DFT results

According to PBEsol ΔSCF on r2SCAN geometries, a Si-on-N antisite (Si_{N}) in β-Si3N4 (charge +1, on the N site with 3 Si at 1.73 Å, atom: Si with 4 N at 1.72 to 1.87 Å, 2.9 Å from the defect) (remark: such values missed their lab check; the frozen core may make Si's shifts 10 to 20% too large) has a core-level Si 2p binding-energy shift (relative to the perfect crystal) of 0.86 eV.

According to HSE06 ΔSCF on r2SCAN geometries, a C-on-Si antisite neighboring a F dopant on a C site (C_{Si}–F_{C}) in 4H-SiC (4H polytype, charge +3, on the Si site with 4 C at 1.88 to 1.89 Å and the C site with 4 Si at 1.88 to 1.90 Å, atom: Si with 3 C at 1.82 to 1.83 Å and 1 F at 1.95 Å, 2.0 Å from the defect) (remark: such values missed their lab check; the frozen core may make Si's shifts 10 to 20% too large) has a core-level Si 2p binding-energy shift (relative to the same site in the perfect crystal) of 2.26 eV and a core-level Si 2p binding-energy shift (relative to the mean over Si's sites in the perfect crystal) of 2.24 eV.

At the HSE06 ΔSCF level, a Si atom (bonded to 1 N at 1.76 Å and 3 Si at 2.35 to 2.52 Å; 1.2 Å into the Si from the interface) in a stack of nitrided SiO2 film on the Si(001) substrate (remark: atoms' shifts narrowly missed their lab check; one small model of the interface; the frozen core made Si's shifts 12% too large in test molecules) shows a core-level Si 2p binding-energy shift (relative to the mean line inside the Si) of 0.82 eV.

According to PBEsol ΔSCF on HSE06 geometries, a Si atom (bonded to 3 O at 1.64 to 1.66 Å and 1 Si at 2.51 Å; 1.3 Å from the defect's centre; 3.7 Å into the amorphous SiO2 from the interface) at an O vacancy (charge 0; 4.5 Å into the amorphous SiO2 from the interface) in a stack of SiO2/Si0.75Ge0.25(001) strained to Si (remark: atoms' shifts narrowly missed their lab check; one small model of the interface; the alloy is an ordered stand-in; a final state kept from drawing electrons into an empty level; the frozen core made Si's shifts 12% too large in test molecules; includes this model's interface dipole) has a core-level Si 2p binding-energy shift (relative to the mean line inside the Si0.75Ge0.25 without the defect) of 3.66 eV, an initial-state part of the Si 2p shift (relative to the mean line inside the Si0.75Ge0.25 without the defect) of 1.86 eV and a final-state (screening) part of the Si 2p shift (relative to the mean line inside the Si0.75Ge0.25 without the defect) of 1.80 eV.

According to PBEsol ΔSCF on r2SCAN geometries, substitutional N neighboring H in an interstitial position (N_{Si}–H_{i}) in Si (charge 0, atom: Si with 1 H at 1.47 Å and 3 Si at 2.32 to 2.33 Å, 1.5 Å from the defect) (remark: such values missed their lab check; one k-point can split like atoms by about 0.3 eV; the frozen core may make Si's shifts 10 to 20% too large; it gave Si-H's shift the wrong sign; r2SCAN's shift here is over 100% off that measured for like bonds) has a core-level Si 2p binding-energy shift (relative to the perfect crystal) of -0.33 eV.

At the PBEsol ΔSCF on HSE06 geometries level, a Si atom (bonded to 1 F at 1.59 Å and 3 C at 1.84 to 1.89 Å; bonded to the added F; 0.4 Å into the 4H-SiC from the interface) at a Si dangling bond (backed by three C) with added F (charge 0; 0.3 Å into the amorphous SiO2 from the interface) in a stack of 4H-SiC(1-100)/SiO2 interface structure (remark: atoms' shifts narrowly missed their lab check; one small model of the interface; the frozen core made Si's shifts 12% too large in test molecules) shows a core-level Si 2p binding-energy shift (relative to the mean line inside the 4H-SiC without the defect) of 0.59 eV, an initial-state part of the Si 2p shift (relative to the mean line inside the 4H-SiC without the defect) of 0.17 eV and a final-state (screening) part of the Si 2p shift (relative to the mean line inside the 4H-SiC without the defect) of 0.42 eV.

According to HSE06 ΔSCF on r2SCAN geometries, a vacancy of Si in Si2N2O (Cmc21) (charge -4, atom: Si with 2 N at 1.59 to 1.77 Å and 2 O at 1.69 to 1.71 Å, part of the defect) (remark: such values missed their lab check; the frozen core may make Si's shifts 10 to 20% too large) has a core-level Si 2p binding-energy shift (relative to the perfect crystal) of -3.42 eV.

According to r2SCAN ΔSCF, a Zr dopant on a Si site (Zr_{Si}) in quartz (SiO2) (No. 154) (charge 0, atom: Si with 4 O at 1.60 to 1.62 Å, 3.3 Å from the defect) (remark: such values missed their lab check; the frozen core may make Si's shifts 10 to 20% too large) has a core-level Si 2p binding-energy shift (relative to the perfect crystal) of -0.39 eV, an initial-state part of the Si 2p shift (relative to the perfect crystal) of -0.28 eV and a final-state (screening) part of the Si 2p shift (relative to the perfect crystal) of -0.11 eV.

According to PBEsol ΔSCF on HSE06 geometries, a Si atom (bonded to 4 O at 1.59 to 1.62 Å; 1.7 Å into the amorphous SiO2 from the Si/SiO2 interface at the channel's upper face) in a stack of HfO2/SiO2/Si(001) stack with La doping in the dielectric (remark: atoms' shifts narrowly missed their lab check; one small model of the interface; the frozen core made Si's shifts 12% too large in test molecules; includes this model's interface dipole) has a core-level Si 2p binding-energy shift (relative to the mean line inside the Si) of 3.41 eV, an initial-state part of the Si 2p shift (relative to the mean line inside the Si) of 1.54 eV and a final-state (screening) part of the Si 2p shift (relative to the mean line inside the Si) of 1.87 eV.

According to PBEsol ΔSCF on HSE06 geometries, a Si atom (bonded to 4 O at 1.61 to 1.64 Å; 5.1 Å into the amorphous SiO2 from the interface) in a stack of β-Ga2O3(-201) capped with amorphous SiO2 (remark: atoms' shifts narrowly missed their lab check; one small model of the interface; the frozen core made Si's shifts 12% too large in test molecules) has a core-level Si 2p binding-energy shift (relative to the mean line inside the amorphous SiO2) of 0.06 eV, an initial-state part of the Si 2p shift (relative to the mean line inside the amorphous SiO2) of 0.06 eV and a final-state (screening) part of the Si 2p shift (relative to the mean line inside the amorphous SiO2) of 0.00 eV.

At the HSE06 ΔSCF level, a Si atom (bonded to 3 O at 1.63 to 1.65 Å; 1.4 Å from the defect's centre; 3.6 Å into the amorphous SiO2 from the interface at the Ga face (0001) of GaN) at an O vacancy (charge 0; 3.6 Å into the amorphous SiO2 from the interface at the Ga face (0001) of GaN) in a stack of SiO2 on the polar planes of GaN (remark: atoms' shifts narrowly missed their lab check; one small model of the interface; the frozen core made Si's shifts 12% too large in test molecules) shows a core-level Si 2p binding-energy shift (relative to the mean line inside the amorphous SiO2 without the defect) of -0.82 eV.

At the r2SCAN ΔSCF on HSE06 geometries level, a Si atom (bonded to 4 O at 1.57 to 1.65 Å; 3.3 Å from the defect's centre; 0.8 Å into the amorphous SiO2 from the interface) at interstitial H (charge -1; 0.5 Å into the amorphous SiO2 from the interface) in a stack of amorphous HfO2 on amorphous SiO2 (remark: atoms' shifts narrowly missed their lab check; one small model of the interface; includes a wider rearrangement of the stack; the frozen core made Si's shifts 12% too large in test molecules) shows a core-level Si 2p binding-energy shift (relative to the mean line inside the amorphous SiO2 without the defect) of -0.83 eV.